First-principles data

* trigonal AsBiCaO6 [P312, trigonal]: RPA@r²SCAN ΔH_mix relative to CaBi2O6 (P-31m) and CaAs2O6 (P-31m) 41.91 meV per atom